Calculated properties

We ran DD-RSH-CAM on a substitutional As impurity at the O site in bixbyite Dy2O3 (remark: a further charge may be stable; this method missed its lab check) and found that its highest stable charge is 5 e and its lowest stable charge is -1 e.